Relaxed structures from a DFT study of interstitial H at the (101) twin boundary in monoclinic HfO2

They can include metastable forms and reference structures, such as a clean host or a free molecule. Learned potentials proposed many of the starting structures, and made any amorphous part.

A periodic cell (HHf80O160, charge -1), relaxed in r2SCAN:
241
Lattice="5.1817 7.9432 0 -5.1817 7.9432 0 0 0 33.8204" pbc="T T T"
Hf -2.71 7.967 0.138
Hf 2.469 7.967 0.143
O -3.833 6.001 0.183
O 1.351 6 0.186
O -1.039 9.146 0.304
O 4.144 9.14 0.303
O -1.588 6.892 1.491
O 3.584 6.889 1.498
O 1.246 3.828 1.567
Hf -0.185 5.445 1.646
O 1.244 11.771 1.559
Hf -0.194 13.388 1.643
Hf 0.195 2.006 1.755
O -1.375 3.701 1.805
Hf 0.194 9.951 1.759
O -1.379 11.646 1.818
O -3.604 8.428 1.907
O 1.572 8.427 1.913
O -0.998 8.962 3.131
O 4.189 8.951 3.127
O 1.282 13.825 3.136
O 1.281 5.876 3.157
Hf -2.356 7.468 3.369
Hf 2.82 7.467 3.38
Hf 2.391 4.036 3.485
Hf 2.394 11.978 3.454
O -1.233 5.658 3.639
O -1.241 13.598 3.648
O 0.939 2.611 3.686
O 0.938 10.558 3.688
O -1.653 3.009 4.789
O -3.848 7.93 4.812
O 1.324 7.926 4.825
O -1.685 10.944 4.817
Hf -0.216 1.593 5.043
Hf -0.241 9.546 5.05
Hf 0.231 6.106 5.149
Hf 0.252 14.029 5.127
O -1.332 7.699 5.321
O 3.855 7.695 5.325
O 1.764 12.685 5.325
O 1.725 4.743 5.38
O -0.724 12.812 6.427
O 1.255 2.013 6.527
O -0.878 5.025 6.492
O 1.269 9.972 6.515
Hf -2.377 3.66 6.73
Hf -2.828 8.144 6.821
Hf 2.383 8.167 6.839
Hf -2.374 11.651 6.804
O -4.289 6.745 7.022
O -1.265 9.74 7.006
O 3.909 9.808 6.988
O 0.907 6.774 7.061
H 2.889 5.353 7.96
O 1.226 3.984 8.235
O -1.716 7.05 8.168
O 3.698 7.358 8.176
O 1.321 12.002 8.206
Hf -0.357 13.599 8.329
Hf -0.232 5.68 8.408
Hf 0.189 2.209 8.513
Hf 0.213 10.17 8.49
O -1.366 3.874 8.707
O -3.51 8.781 8.738
O 1.683 8.773 8.734
O -1.27 11.601 8.815
O -3.977 6.104 9.896
O 1.24 6.132 9.88
O -0.876 9.051 9.872
O 4.22 9.207 9.924
Hf 2.371 4.309 10.121
Hf -2.388 7.718 10.082
Hf 2.819 7.755 10.082
Hf 2.326 12.251 10.168
O 0.924 2.884 10.428
O -1.282 5.913 10.394
O 0.939 10.796 10.42
O -1.314 13.864 10.358
O -1.68 11.195 11.547
O -1.678 3.292 11.571
O -3.856 8.174 11.586
O 1.337 8.165 11.597
Hf -0.229 1.883 11.777
Hf -0.23 9.788 11.754
Hf 0.217 6.352 11.865
Hf 0.204 14.302 11.852
O 1.631 4.911 12.078
O -1.329 7.963 12.096
O 3.865 7.972 12.087
O 1.61 12.854 12.107
O -0.974 5.379 13.237
O -0.982 13.321 13.222
O 1.251 2.288 13.27
O 1.244 10.225 13.258
Hf -2.387 3.918 13.442
Hf -2.385 11.853 13.423
Hf -2.82 8.416 13.538
Hf 2.363 8.417 13.537
O -1.283 2.078 13.764
O -4.176 6.916 13.773
O 1.013 6.912 13.782
O -1.281 10.015 13.757
O -1.563 7.481 15.009
O 3.621 7.482 15.007
O 1.376 4.245 15.095
O 1.373 12.186 15.097
Hf -0.196 13.887 15.148
Hf -0.195 5.944 15.157
Hf 0.192 2.503 15.267
O -1.244 4.123 15.345
Hf 0.187 10.443 15.259
O -1.244 12.065 15.335
O -3.597 8.991 15.416
O 1.589 8.996 15.411
O -4.142 6.743 16.605
O 1.04 6.75 16.609
O -1.354 9.897 16.723
O 3.83 9.897 16.726
Hf -2.472 7.926 16.773
Hf 2.712 7.928 16.771
Hf -2.472 3.949 17.028
Hf -2.469 11.895 17.023
O -1.345 5.914 17.108
O 3.835 5.913 17.103
O 1.04 2.772 17.221
O 1.039 10.712 17.219
O 1.595 5.027 18.412
O 1.594 12.969 18.414
Hf 0.188 6.47 18.534
O -1.251 8.093 18.478
O 3.931 8.091 18.477
Hf 0.187 14.411 18.53
Hf -0.202 1.973 18.646
Hf -0.202 9.917 18.645
O -3.815 8.215 18.744
O 1.367 8.217 18.747
O -1.57 3.505 18.824
O -1.568 11.45 18.821
O 0.993 2.96 20.045
O 0.992 10.904 20.045
O -1.274 6.046 20.071
O 3.908 6.046 20.07
Hf -2.816 4.445 20.267
Hf 2.366 4.445 20.264
Hf -2.385 7.874 20.357
Hf 2.797 7.874 20.357
O -3.928 6.257 20.574
O 1.254 6.257 20.573
O -0.972 9.335 20.596
O 4.211 9.334 20.596
O -1.322 4.005 21.747
O -3.534 8.897 21.72
O 1.648 8.897 21.72
O -1.322 11.948 21.746
Hf 0.217 2.384 21.933
Hf 0.217 10.327 21.933
Hf -0.22 5.825 22.046
Hf -0.22 13.768 22.046
O 1.334 4.208 22.24
O 1.334 12.151 22.241
O -1.686 7.218 22.272
O 3.495 7.218 22.272
O -1.265 1.949 23.434
O -4.285 6.888 23.411
O 0.897 6.888 23.411
O -1.265 9.892 23.434
Hf -2.815 8.278 23.628
Hf 2.367 8.278 23.628
Hf -2.371 3.769 23.73
Hf -2.371 11.713 23.73
O 1.258 2.156 23.924
O 1.258 10.1 23.924
O -0.893 5.148 23.966
O -0.892 13.091 23.966
O 1.701 4.849 25.083
O -1.332 7.838 25.114
O 3.85 7.838 25.114
O 1.701 12.792 25.083
Hf 0.22 6.228 25.317
Hf 0.22 14.171 25.317
Hf -0.221 1.721 25.412
Hf -0.221 9.664 25.412
O -1.701 3.1 25.646
O -3.85 8.054 25.615
O 1.332 8.054 25.615
O -1.701 11.043 25.646
O 0.892 2.801 26.764
O -1.259 5.792 26.805
O 0.892 10.744 26.764
O -1.259 13.735 26.805
Hf 2.371 4.179 26.999
Hf 2.371 12.122 26.999
Hf -2.367 7.614 27.101
Hf 2.814 7.614 27.101
O 1.265 6 27.295
O -0.897 9.003 27.319
O 4.285 9.003 27.319
O 1.265 13.943 27.295
O -1.334 3.74 28.488
O -3.495 8.674 28.457
O 1.687 8.674 28.457
O -1.334 11.684 28.489
Hf 0.22 2.123 28.683
Hf 0.219 10.066 28.683
Hf -0.217 5.565 28.796
Hf -0.218 13.508 28.796
O 1.322 3.944 28.983
O -1.649 6.994 29.01
O 3.532 6.994 29.01
O 1.322 11.887 28.982
O -4.212 6.559 30.133
O 0.969 6.559 30.133
O -1.254 9.634 30.155
O 3.928 9.634 30.155
Hf -2.796 8.019 30.372
Hf 2.385 8.018 30.373
Hf -2.366 11.447 30.464
Hf 2.816 11.447 30.462
O -0.991 4.987 30.684
O -3.909 9.847 30.658
O 1.273 9.846 30.659
O -0.991 12.931 30.685
O 1.571 4.447 31.907
O 1.57 12.389 31.904
O -1.366 7.677 31.986
O 3.816 7.674 31.984
Hf 0.202 5.977 32.083
Hf 0.201 13.921 32.083
Hf -0.188 1.479 32.196
Hf -0.186 9.424 32.198
O -1.597 2.919 32.316
O -3.929 7.802 32.251
O 1.253 7.8 32.253
O -1.597 10.863 32.317
O -1.038 5.175 33.507
O -1.039 13.117 33.508
O -3.839 9.98 33.622
O 1.345 9.977 33.624
Hf 2.469 3.998 33.703
Hf 2.471 11.943 33.697

A periodic cell (HHf80O160, charge -1), relaxed in r2SCAN:
241
Lattice="5.1817 7.9432 0 -5.1817 7.9432 0 0 0 33.8204" pbc="T T T"
Hf -2.714 7.959 0.14
Hf 2.47 7.961 0.137
O -3.832 5.99 0.184
O 1.351 5.99 0.187
O -1.043 9.137 0.301
O 4.139 9.145 0.305
O -1.591 6.892 1.499
O 3.594 6.896 1.494
O 1.241 3.822 1.575
O 1.241 11.764 1.565
Hf -0.195 13.384 1.643
Hf -0.19 5.444 1.651
Hf 0.193 2.001 1.762
O -1.376 3.702 1.813
Hf 0.192 9.943 1.753
O -1.379 11.643 1.815
O -3.624 8.406 1.903
O 1.56 8.407 1.901
O -1.015 8.975 3.128
O 4.174 8.971 3.137
O 1.28 13.809 3.146
O 1.279 5.872 3.153
Hf -2.366 7.47 3.373
Hf 2.817 7.471 3.371
Hf 2.383 4.034 3.487
Hf 2.385 11.97 3.468
O -1.253 13.6 3.64
O 0.979 2.566 3.688
O -1.246 5.663 3.652
O 0.971 10.509 3.673
O -1.614 3.032 4.803
O -3.868 7.915 4.823
O 1.327 7.925 4.813
O -1.634 10.975 4.832
Hf -0.22 9.536 5.045
Hf -0.207 1.585 5.057
Hf 0.226 14.004 5.133
Hf 0.228 6.099 5.156
O -1.34 7.722 5.313
O 3.853 7.713 5.324
O 1.676 12.596 5.339
O 1.678 4.692 5.363
O -0.941 5.09 6.49
O 1.28 9.975 6.516
O -0.925 13.002 6.483
O 1.31 2.023 6.551
Hf -2.328 3.637 6.741
Hf -2.822 8.132 6.828
Hf 2.385 8.169 6.827
Hf -2.374 11.577 6.79
O -4.223 6.68 6.986
O 0.873 6.837 7.037
O -1.243 9.755 7.03
O 3.974 9.784 7.014
O 1.268 4.288 8.094
O -1.686 7.114 8.176
O 3.507 7.106 8.171
O 1.364 12.013 8.203
Hf -0.216 5.718 8.42
Hf -0.191 13.679 8.396
Hf 0.23 10.207 8.501
Hf 0.354 2.287 8.579
O -1.323 3.885 8.704
O -3.7 8.529 8.734
O 1.714 8.837 8.741
O -1.228 11.903 8.675
H -2.891 10.535 8.941
O -0.909 9.113 9.848
O -3.912 6.079 9.921
O 1.262 6.147 9.904
O 4.287 9.143 9.887
Hf 2.371 4.237 10.105
Hf -2.385 7.721 10.07
Hf 2.825 7.743 10.088
Hf 2.374 12.228 10.18
O -1.271 5.916 10.394
O 0.877 10.862 10.418
O -1.258 13.874 10.383
O 0.724 3.073 10.481
O -1.727 11.145 11.53
O -1.765 3.203 11.584
O -3.858 8.192 11.585
O 1.33 8.189 11.589
Hf -0.254 1.858 11.782
Hf -0.233 9.782 11.76
Hf 0.239 6.342 11.86
Hf 0.214 14.295 11.866
O 1.681 4.943 12.092
O -1.326 7.962 12.085
O 3.846 7.958 12.098
O 1.651 12.878 12.121
O -0.941 5.331 13.221
O -0.942 13.278 13.223
O 1.238 2.29 13.261
O 1.23 10.23 13.27
Hf -2.393 11.852 13.424
Hf -2.396 3.91 13.455
Hf -2.822 8.421 13.53
Hf 2.353 8.421 13.541
O -1.284 2.063 13.774
O -4.191 6.936 13.783
O 0.996 6.926 13.779
O -1.284 10.011 13.752
O -1.575 7.462 14.997
O 3.602 7.46 15.003
O 1.377 4.243 15.092
O 1.373 12.187 15.105
Hf -0.196 5.937 15.151
Hf -0.198 13.882 15.154
Hf 0.192 2.5 15.266
Hf 0.182 10.443 15.263
O -1.249 12.06 15.343
O -1.246 4.117 15.35
O -3.587 9 15.412
O 1.586 8.996 15.419
O -4.147 6.748 16.606
O 1.036 6.742 16.605
O -1.353 9.887 16.723
O 3.83 9.887 16.727
Hf -2.471 7.921 16.767
Hf 2.708 7.922 16.772
Hf -2.473 3.945 17.033
Hf -2.472 11.89 17.027
O -1.348 5.911 17.106
O 3.837 5.907 17.108
O 1.036 2.772 17.222
O 1.035 10.713 17.223
O 1.595 5.026 18.413
O 1.595 12.969 18.414
Hf 0.184 6.465 18.532
O -1.255 8.088 18.477
O 3.926 8.086 18.479
Hf 0.185 14.409 18.534
Hf -0.203 1.966 18.647
Hf -0.204 9.911 18.647
O -3.819 8.214 18.746
O 1.363 8.212 18.744
O -1.573 3.498 18.826
O -1.574 11.441 18.823
O 0.988 2.958 20.045
O 0.988 10.901 20.045
O -1.276 6.042 20.071
O 3.906 6.041 20.072
Hf -2.818 4.441 20.268
Hf 2.364 4.441 20.267
Hf -2.388 7.87 20.357
Hf 2.794 7.869 20.358
O -3.931 6.254 20.575
O 1.251 6.254 20.575
O -0.971 9.328 20.597
O 4.21 9.328 20.597
O -1.325 4.001 21.748
O -3.535 8.894 21.72
O 1.647 8.894 21.72
O -1.325 11.943 21.747
Hf 0.215 2.38 21.934
Hf 0.215 10.323 21.934
Hf -0.222 5.821 22.047
Hf -0.223 13.764 22.048
O 1.331 4.204 22.241
O 1.331 12.148 22.242
O -1.69 7.213 22.273
O 3.492 7.213 22.273
O -1.268 1.945 23.435
O -4.289 6.886 23.411
O 0.893 6.886 23.411
O -1.268 9.888 23.435
Hf -2.817 8.274 23.63
Hf 2.365 8.274 23.63
Hf -2.374 3.765 23.732
Hf -2.374 11.708 23.732
O 1.256 2.153 23.925
O 1.256 10.096 23.925
O -0.894 5.143 23.967
O -0.894 13.086 23.967
O 1.699 4.845 25.084
O -1.335 7.834 25.115
O 3.847 7.834 25.115
O 1.699 12.789 25.084
Hf 0.218 6.224 25.319
Hf 0.218 14.167 25.319
Hf -0.223 1.717 25.413
Hf -0.223 9.66 25.413
O -1.704 3.095 25.647
O -3.852 8.05 25.616
O 1.329 8.05 25.616
O -1.704 11.038 25.647
O 0.889 2.797 26.765
O -1.261 5.788 26.806
O 0.889 10.74 26.765
O -1.261 13.731 26.806
Hf 2.368 4.175 27.001
Hf 2.369 12.118 27
Hf -2.37 7.61 27.102
Hf 2.812 7.61 27.102
O 1.263 5.996 27.296
O -0.899 8.999 27.32
O 4.283 8.999 27.32
O 1.262 13.939 27.296
O -1.337 3.736 28.49
O -3.498 8.67 28.458
O 1.684 8.67 28.458
O -1.337 11.68 28.49
Hf 0.217 2.119 28.685
Hf 0.217 10.063 28.684
Hf -0.22 5.561 28.797
Hf -0.22 13.504 28.797
O 1.319 3.939 28.984
O -1.651 6.99 29.011
O 3.531 6.991 29.011
O 1.319 11.883 28.983
O -4.214 6.554 30.135
O 0.969 6.553 30.134
O -1.256 9.631 30.157
O 3.926 9.63 30.157
Hf -2.799 8.013 30.374
Hf 2.383 8.013 30.374
Hf -2.369 11.443 30.467
Hf 2.813 11.442 30.464
O -0.994 4.984 30.685
O -3.911 9.841 30.661
O 1.271 9.841 30.659
O -0.995 12.928 30.686
O 1.566 4.438 31.91
O 1.567 12.383 31.907
O -1.369 7.67 31.983
O 3.813 7.673 31.987
Hf 0.199 5.971 32.085
Hf 0.199 13.915 32.084
Hf -0.189 1.477 32.2
Hf -0.191 9.418 32.197
O -1.597 2.919 32.317
O -3.934 7.796 32.254
O 1.248 7.794 32.253
O -1.598 10.86 32.319
O -1.042 5.175 33.511
O -1.043 13.115 33.509
O -3.839 9.975 33.627
O 1.342 9.973 33.622
Hf 2.466 3.993 33.708
Hf 2.469 11.939 33.702

A periodic cell (HHf80O160, charge -1), relaxed in r2SCAN:
241
Lattice="5.1817 7.9432 0 -5.1817 7.9432 0 0 0 33.8204" pbc="T T T"
Hf -2.729 7.963 0.14
O -3.852 5.992 0.183
O 1.33 5.992 0.187
Hf 2.447 7.961 0.153
O -1.057 9.14 0.307
O 4.123 9.128 0.298
O -1.612 6.898 1.501
O 3.561 6.893 1.515
O 1.21 3.822 1.561
Hf -0.216 5.449 1.648
O 1.213 11.77 1.568
Hf -0.216 13.394 1.644
Hf 0.17 1.994 1.757
O -1.407 3.708 1.809
Hf 0.171 9.945 1.773
O -1.401 11.646 1.795
O -3.645 8.402 1.898
O 1.531 8.405 1.913
O 1.262 5.875 3.15
O 4.129 8.974 3.126
O 1.248 13.828 3.138
O -1.028 8.969 3.151
Hf 2.357 4.006 3.448
Hf -2.386 7.474 3.378
Hf 2.784 7.469 3.395
Hf 2.354 11.988 3.471
O -1.264 5.669 3.643
O 0.961 2.529 3.66
O 0.954 10.518 3.684
O -1.275 13.604 3.658
O -1.622 3.073 4.794
O -3.891 7.916 4.829
O -1.633 10.992 4.785
O 1.259 7.909 4.866
Hf -0.269 1.583 5.048
Hf 0.217 6.072 5.144
Hf -0.225 9.528 5.089
Hf 0.19 14.054 5.144
O 1.603 4.601 5.292
O -1.362 7.702 5.342
O 3.785 7.728 5.329
O 1.692 12.704 5.344
O 1.321 10.162 6.414
O 1.226 2.01 6.521
O -0.923 5.071 6.502
O -0.932 13.005 6.5
Hf -2.379 3.662 6.731
Hf -2.403 11.625 6.707
Hf -2.827 8.153 6.823
Hf 2.227 8.177 6.906
O 1.11 6.469 7.043
O 3.91 9.78 7.01
O -1.362 9.854 6.975
O -4.308 6.785 7.06
H 0.297 8.473 7.303
O 1.32 4.028 8.228
O -1.686 7.06 8.166
O 3.482 7.092 8.204
O 1.329 12.043 8.21
Hf -0.205 5.667 8.39
Hf 0.216 10.127 8.419
Hf -0.234 13.633 8.41
Hf 0.213 2.232 8.492
O -1.323 3.858 8.712
O -3.456 8.821 8.744
O -1.338 11.814 8.702
O 1.88 8.98 8.812
O -0.848 9.074 9.838
O -3.913 6.131 9.903
O 1.275 6.134 9.898
O 4.375 9.073 9.891
Hf -2.351 7.723 10.076
Hf 2.852 7.744 10.098
Hf 2.377 4.297 10.176
Hf 2.353 12.23 10.168
O 0.9 2.924 10.428
O -1.252 5.905 10.394
O 0.874 10.871 10.4
O -1.243 13.844 10.407
O -1.697 3.215 11.546
O -1.697 11.161 11.549
O -3.819 8.177 11.598
O 1.355 8.179 11.59
Hf -0.196 9.799 11.738
Hf -0.196 1.855 11.768
Hf 0.235 6.356 11.863
Hf 0.242 14.299 11.873
O 1.669 4.93 12.108
O -1.3 7.968 12.076
O 3.881 7.963 12.096
O 1.664 12.863 12.102
O -0.939 5.348 13.224
O -0.934 13.29 13.229
O 1.268 2.287 13.265
O 1.262 10.227 13.254
Hf -2.365 3.9 13.441
Hf -2.364 11.846 13.444
Hf -2.791 8.419 13.536
Hf 2.38 8.417 13.538
O -1.258 2.069 13.763
O -4.157 6.922 13.786
O 1.016 6.926 13.781
O -1.258 10.011 13.758
O -1.548 7.468 15.002
O 3.63 7.466 15.003
O 1.397 4.241 15.095
O 1.397 12.181 15.092
Hf -0.176 5.938 15.155
Hf -0.176 13.882 15.157
Hf 0.21 2.497 15.269
O -1.225 4.117 15.345
Hf 0.207 10.44 15.263
O -1.225 12.06 15.346
O -3.569 8.995 15.412
O 1.612 8.997 15.412
O -4.127 6.745 16.608
O 1.054 6.746 16.606
O -1.333 9.888 16.724
O 3.849 9.888 16.724
Hf -2.454 7.92 16.771
Hf 2.727 7.921 16.772
Hf -2.455 3.946 17.03
Hf -2.453 11.89 17.032
O -1.33 5.91 17.105
O 3.852 5.91 17.106
O 1.055 2.769 17.222
O 1.054 10.713 17.22
O 1.609 5.025 18.412
O 1.609 12.968 18.411
Hf 0.2 6.466 18.536
O -1.239 8.088 18.478
O 3.943 8.088 18.479
Hf 0.201 14.409 18.538
Hf -0.188 1.968 18.649
Hf -0.187 9.911 18.648
O -3.803 8.214 18.745
O 1.379 8.214 18.744
O -1.558 3.499 18.823
O -1.557 11.442 18.824
O 1.002 2.958 20.046
O 1.002 10.901 20.045
O -1.264 6.043 20.07
O 3.918 6.043 20.071
Hf -2.806 4.442 20.268
Hf 2.375 4.442 20.268
Hf -2.376 7.873 20.36
Hf 2.806 7.872 20.36
O -3.92 6.254 20.572
O 1.261 6.254 20.572
O -0.96 9.33 20.596
O 4.222 9.33 20.596
O -1.315 4.001 21.746
O -3.527 8.895 21.719
O 1.655 8.895 21.719
O -1.315 11.944 21.746
Hf 0.223 2.382 21.937
Hf 0.223 10.325 21.937
Hf -0.214 5.823 22.048
Hf -0.214 13.766 22.048
O 1.34 4.207 22.24
O 1.34 12.149 22.24
O -1.683 7.214 22.273
O 3.499 7.214 22.273
O -1.262 1.947 23.434
O -4.282 6.887 23.411
O 0.9 6.887 23.411
O -1.262 9.89 23.434
Hf -2.812 8.275 23.631
Hf 2.37 8.275 23.631
Hf -2.368 3.768 23.734
Hf -2.368 11.711 23.734
O 1.261 2.154 23.923
O 1.261 10.097 23.923
O -0.889 5.145 23.965
O -0.889 13.088 23.965
O 1.701 4.848 25.082
O -1.332 7.835 25.114
O 3.85 7.835 25.114
O 1.701 12.79 25.082
Hf 0.22 6.227 25.321
Hf 0.22 14.17 25.321
Hf -0.221 1.718 25.414
Hf -0.22 9.662 25.414
O -1.703 3.097 25.647
O -3.851 8.052 25.615
O 1.331 8.053 25.615
O -1.704 11.04 25.647
O 0.889 2.799 26.764
O -1.262 5.79 26.805
O 0.889 10.742 26.764
O -1.262 13.733 26.805
Hf 2.367 4.177 27.001
Hf 2.367 12.12 27.002
Hf -2.371 7.613 27.104
Hf 2.811 7.613 27.105
O 1.261 5.997 27.295
O -0.899 9.001 27.319
O 4.282 9.001 27.319
O 1.261 13.94 27.295
O -1.34 3.738 28.489
O -3.502 8.673 28.456
O 1.68 8.673 28.457
O -1.34 11.68 28.488
Hf 0.212 2.123 28.687
Hf 0.213 10.065 28.688
Hf -0.224 5.563 28.799
Hf -0.224 13.506 28.797
O 1.315 3.943 28.983
O -1.656 6.993 29.01
O 3.525 6.992 29.01
O 1.315 11.884 28.983
O -4.219 6.555 30.132
O 0.96 6.557 30.135
O -1.264 9.635 30.157
O 3.918 9.636 30.157
Hf -2.806 8.016 30.375
Hf 2.375 8.015 30.377
Hf -2.376 11.445 30.467
Hf 2.804 11.446 30.47
O -1.003 4.987 30.684
O -3.919 9.843 30.658
O 1.263 9.842 30.661
O -1.001 12.927 30.682
O 1.554 4.442 31.905
O 1.552 12.382 31.908
O -1.377 7.675 31.983
O 3.805 7.671 31.974
Hf 0.187 5.976 32.087
Hf 0.186 13.919 32.084
Hf -0.204 1.475 32.197
Hf -0.199 9.422 32.206
O -1.609 2.921 32.323
O -3.942 7.797 32.25
O 1.24 7.798 32.256
O -1.607 10.866 32.321
O -1.064 5.184 33.509
O -1.069 13.136 33.505
O -3.854 9.974 33.623
O 1.33 9.974 33.632
Hf 2.451 3.997 33.703
Hf 2.449 11.94 33.709

A periodic cell (HHf80O160, charge -1), relaxed in r2SCAN:
241
Lattice="5.1817 7.9432 0 -5.1817 7.9432 0 0 0 33.8204" pbc="T T T"
Hf -2.73 7.967 0.137
Hf 2.451 7.967 0.138
O -3.851 5.999 0.185
O 1.331 5.999 0.186
O -1.057 9.142 0.303
O 4.124 9.143 0.302
O -1.614 6.891 1.498
O 3.567 6.893 1.497
O 1.222 3.828 1.564
Hf -0.21 5.448 1.646
O 1.222 11.771 1.565
Hf -0.212 13.391 1.641
Hf 0.173 2.005 1.753
O -1.399 3.707 1.818
Hf 0.173 9.95 1.755
O -1.4 11.647 1.815
O -3.633 8.421 1.906
O 1.545 8.42 1.907
O -1.018 8.962 3.129
O 4.154 8.966 3.124
O 1.256 13.819 3.146
O 1.255 5.877 3.151
Hf -2.382 7.47 3.371
Hf 2.788 7.469 3.373
Hf 2.361 4.042 3.465
Hf 2.362 11.987 3.469
O -1.271 13.601 3.644
O 0.931 2.598 3.681
O -1.265 5.66 3.655
O 0.936 10.54 3.686
O -1.667 3.025 4.808
O -3.884 7.925 4.813
O 1.297 7.92 4.834
O -1.672 10.957 4.802
Hf -0.245 1.588 5.036
Hf -0.238 9.531 5.047
Hf 0.193 14.032 5.141
Hf 0.194 6.089 5.172
O -1.358 7.708 5.319
O 3.816 7.711 5.311
O 1.695 4.727 5.361
O 1.695 12.674 5.364
O 1.24 2.044 6.503
O -0.876 5.016 6.509
O 1.249 9.983 6.516
O -0.902 12.963 6.482
Hf -2.356 3.657 6.742
Hf -2.38 11.591 6.734
Hf -2.855 8.143 6.812
Hf 2.348 8.165 6.834
O -4.381 6.817 7.019
O -1.278 9.754 7.011
O 3.91 9.757 7.007
O 0.845 6.814 7.071
O -1.883 6.906 8.098
O 1.335 4.074 8.208
O 3.453 7.066 8.166
O 1.321 12.03 8.198
Hf -0.216 13.656 8.418
Hf 0.231 2.255 8.499
Hf -0.219 5.76 8.49
Hf 0.203 10.221 8.519
O -1.331 3.845 8.7
O -3.484 8.796 8.705
O 1.683 8.828 8.744
O -1.323 11.859 8.682
H -0.299 7.416 9.604
O 4.305 9.103 9.85
O 1.359 6.034 9.935
O -3.913 6.107 9.9
O -1.113 9.419 9.866
Hf -2.229 7.711 10.003
Hf 2.824 7.735 10.087
Hf 2.4 4.262 10.203
Hf 2.377 12.226 10.179
O 0.93 2.882 10.41
O 0.921 10.816 10.408
O -1.229 13.878 10.388
O -1.324 5.726 10.495
O -1.694 3.184 11.566
O -3.787 8.159 11.58
O 1.359 8.186 11.568
O -1.605 11.288 11.618
Hf -0.193 1.834 11.765
Hf 0.222 6.36 11.821
Hf -0.22 9.816 11.766
Hf 0.267 14.304 11.862
O -1.262 7.979 12.043
O 1.63 4.895 12.125
O 3.888 7.972 12.08
O 1.619 12.815 12.115
O -0.957 5.371 13.226
O -0.964 13.359 13.25
O 1.273 2.283 13.251
O 1.261 10.219 13.267
Hf -2.356 3.9 13.439
Hf -2.787 8.418 13.515
Hf 2.383 8.414 13.531
Hf -2.359 11.882 13.462
O -1.251 2.06 13.771
O -4.131 6.913 13.783
O 1.026 6.918 13.759
O -1.264 10.012 13.76
O -1.533 7.483 14.997
O 3.643 7.486 15.012
O 1.399 4.241 15.115
Hf -0.174 5.943 15.137
O 1.405 12.179 15.101
Hf -0.173 13.894 15.152
Hf 0.213 2.493 15.266
O -1.215 4.118 15.342
Hf 0.214 10.439 15.262
O -1.212 12.066 15.349
O -3.564 8.994 15.394
O 1.61 8.989 15.409
O 1.055 6.747 16.603
O -4.126 6.76 16.612
O -1.333 9.895 16.723
O 3.849 9.896 16.727
Hf -2.449 7.927 16.757
Hf 2.727 7.924 16.77
Hf -2.452 3.948 17.021
Hf -2.453 11.891 17.027
O -1.333 5.914 17.098
O 3.852 5.914 17.107
O 1.066 2.751 17.225
O 1.061 10.703 17.222
O 1.604 5.021 18.409
O 1.606 12.967 18.407
Hf 0.196 6.465 18.525
O -1.242 8.09 18.474
O 3.94 8.091 18.48
Hf 0.201 14.412 18.533
Hf -0.188 1.969 18.646
Hf -0.189 9.912 18.643
O 1.374 8.212 18.748
O -1.554 3.506 18.822
O -3.808 8.217 18.757
O -1.556 11.446 18.825
O 0.999 2.96 20.049
O 1.001 10.9 20.046
O -1.265 6.046 20.069
O 3.917 6.045 20.072
Hf -2.807 4.441 20.26
Hf 2.374 4.442 20.263
Hf -2.378 7.873 20.353
Hf 2.804 7.871 20.355
O -3.92 6.251 20.573
O 1.262 6.253 20.573
O -0.964 9.331 20.595
O 4.216 9.333 20.598
O -1.317 4.003 21.747
O -3.528 8.895 21.72
O 1.652 8.894 21.72
O -1.317 11.945 21.747
Hf 0.222 2.381 21.933
Hf 0.222 10.324 21.932
Hf -0.215 5.823 22.042
Hf -0.215 13.765 22.043
O 1.338 4.207 22.243
O 1.338 12.149 22.241
O -1.682 7.215 22.273
O 3.5 7.215 22.274
O -1.264 1.948 23.435
O -4.284 6.886 23.412
O 0.898 6.886 23.412
O -1.263 9.89 23.435
Hf -2.813 8.274 23.625
Hf 2.368 8.274 23.626
Hf -2.37 3.768 23.728
Hf -2.37 11.71 23.729
O 1.259 2.154 23.925
O 1.259 10.097 23.925
O -0.892 5.146 23.966
O -0.892 13.089 23.966
O 1.7 4.847 25.084
O -1.333 7.835 25.115
O 3.848 7.835 25.115
O 1.7 12.79 25.083
Hf 0.218 6.226 25.316
Hf 0.218 14.169 25.316
Hf -0.222 1.718 25.409
Hf -0.222 9.661 25.409
O -1.703 3.098 25.648
O -3.852 8.052 25.617
O 1.329 8.053 25.617
O -1.703 11.041 25.648
O 0.887 2.799 26.765
O -1.263 5.791 26.807
O 0.887 10.742 26.765
O -1.263 13.734 26.807
Hf 2.366 4.176 26.996
Hf 2.366 12.119 26.996
Hf -2.372 7.612 27.099
Hf 2.809 7.612 27.1
O 1.26 5.997 27.297
O -0.903 9.002 27.32
O 4.279 9.002 27.32
O 1.26 13.941 27.296
O -1.342 3.738 28.49
O -3.503 8.672 28.457
O 1.679 8.672 28.458
O -1.342 11.681 28.49
Hf 0.211 2.122 28.682
Hf 0.211 10.065 28.682
Hf -0.226 5.562 28.794
Hf -0.226 13.505 28.793
O 1.313 3.943 28.984
O -1.656 6.993 29.012
O 3.525 6.993 29.012
O 1.313 11.886 28.984
O -4.223 6.556 30.135
O 0.958 6.557 30.135
O -1.264 9.634 30.158
O 3.918 9.634 30.158
Hf -2.808 8.015 30.37
Hf 2.373 8.015 30.37
Hf -2.378 11.445 30.462
Hf 2.804 11.446 30.462
O -1.005 4.987 30.685
O -3.92 9.844 30.659
O 1.262 9.844 30.66
O -1.005 12.93 30.685
O 1.554 4.444 31.906
O 1.554 12.387 31.907
O -1.381 7.674 31.986
O 3.8 7.674 31.986
Hf 0.185 5.977 32.083
Hf 0.185 13.92 32.081
Hf -0.203 1.479 32.193
Hf -0.202 9.422 32.194
O -1.611 2.92 32.319
O -3.946 7.8 32.252
O 1.236 7.8 32.252
O -1.611 10.862 32.319
O -1.057 5.175 33.51
O -1.058 13.119 33.508
O 1.327 2.035 33.624
O 1.328 9.977 33.626
Hf 2.451 3.998 33.699
Hf 2.452 11.941 33.7
